Simulation summary

formula & symmetry & method & mean atomic volume [Å^3/atom] \\
\hline
Al$_{4}$PbSSb$_{4}$ & No. 160 & PET-OMat-S (machine-learned potential) & 31.3 \\
BeHg6Te7 & R3m & PET-OMAD-S (machine-learned potential) & 32.8 \\